DFT-HSE06 predicts that Ni1 O7 Ti3 (P2$_{1}$/m) (spin polarisation off) has a calculated smallest direct band-gap energy E$_{g}$,dir of 3.51 eV and a theoretical density of 3.61 g/cc.